Calculated properties

ZnMoN2 (space group P63mc), (11-20) surface, 4.3 Å thick layer by HSE06 hybrid DFT (remark: doubtful: it includes the strain energy of another functional's geometry) -> specific surface energy 1.9 J m-2
ilmenite-type zinc metagermanate (space group R-3), Nb on the Zn site (Nb(Zn)), substituted fraction x = 1/8 by vdW-DF2 (remark: doubtful: the moment doesn't fit the electron count, so bands are partly filled on this k-mesh) -> cell spin magnetic moment 2.485 μB, largest atomic spin magnetic moment 1.714 μB